Calculated properties

## wurtzite aluminium nitride, pair made of Si substituting for Al and Mg substituting for Al (SiAl–MgAl), charge 0, C1 symmetry, atom: the defect's Si, with 4 N as neighbours
HSE06 at r²SCAN's lattice results
highest local vibrational mode (LVM) frequency with only this atom allowed to move: 593 cm-1

## exit-channel complex of the gas-phase RuOF4 + GeH4 → RuH(O)F3 + GeH3F ligand exchange, singlet spin state
ωB97X-V results
overall charge on the first reactant's atoms by Hirshfeld (stockholder) partitioning: -0.31 e

## H_i near the HfO2/SiO2/Si0.5Ge0.5(001) interface (Si0.5Ge0.5 strained to Si), 0.6 Å into the amorphous SiO2 from interface 1, the upper (001) face of Si0.5Ge0.5 against SiO2, bonded to 1 Ge + 1 Si at charge +1, bonded to 1 Si at charge -1, Fermi level at the VBM of Si0.5Ge0.5, against H2 molecules
r2SCAN results
remark: one site in one model; its rebonding leaves an atom further out short of a bond; not checked against measurements
E^f (q = 0): 1.08 eV
E^f (q = -1): 1.28 eV

## an O vacancy with added 2 H near the interface of amorphous HfO2 on amorphous SiO2, 2.7 Å into the amorphous HfO2 from interface 1
TASK results
remark: one site in one model; a metastable level in HSE06; the passivant doesn't stay bonded at the defect; the same calculation in HSE06 missed its lab check
(+4/+3) charge transition level above the a-HfO2 VBM: 3.42 eV

## gas-phase dissociation Sn(tBu)(NMe2)3⁺ → Sn(tBu)(NMe2)2 + NMe2⁺ (rearranged)
ωB97M-V//ωB97X-D3(BJ) results
remark: not checked against measurements
dissociation energy D_0: 1.35 eV

## α-cristobalite SiO2(101) with 4.9 single silanols per nm², band of the Si-O stretch of O bonded to Hf and Si (mixed with the Hf-O stretch of O bonded to Hf and Si; one mode per cell) at the reacting site after the step O-HfBr3* + H2S → O-HfBr2(SH)* + HBr (earlier: HfBr4 binds at O-H and loses Br as HBr), 1.6 nm² cell
r²SCAN+rVV10 results
remark: not checked against measurements; the product may have lower forms
infrared band strength per cell for out-of-plane polarisation: 320 km/mol

## conversion of one PtF6(g) with 3 CH3CH(CH3)OH(g) to Pt(s), releasing 3 CH3C(CH3)O(g) and 6 HF(g)
CCSD(T) with measured sublimation enthalpies results
reaction enthalpy ΔH at T = 298 K: -9.68 eV

## monoclinic hafnium dioxide, Ag interstitial defect (Ag_i), charge +2, spin 1/2, about Ci symmetry, nucleus: O with 1 Ag at 2.07 Å and 3 Hf at 2.13 to 2.23 Å, 2.07 Å from the atom with the most spin, mean of 2 alike
PBEsol on HSE06 geometries results
a_iso(¹⁷O): -23.6 MHz
¹⁷O dipolar hyperfine coupling T (A∥ = a_iso + 2T): -24.3 MHz
CQ(¹⁷O): -4.36 MHz
site spin magnetisation (Voronoi-cell integration): 0.148 electrons